When ScPdSi (No. 62) is calculated with PET-OMAD-S (machine-learned potential), the formation enthalpy is -1.07 eV/atom.